First-principles data

bare GaAs(110) surface, surface As atom (bonded to 3 Ga, and to Mo of the adsorbate; 0.3 Å below the adsorbate-free surface's top heavy atom) beside the adsorbed product of the step MoO2Cl2 → MoO2Cl* + Cl*, at a coverage of 0.74/nm²; PBEsol ΔSCF on r2SCAN+rVV10 geometries (remark: its lab check passed, but had no case like this; its calibration, in a metal, may not carry over; the product may have lower forms); As 3d5/2 binding energy (referenced to the vacuum level of the adsorbate-free surface, calibrated to one measured line): 46.21 eV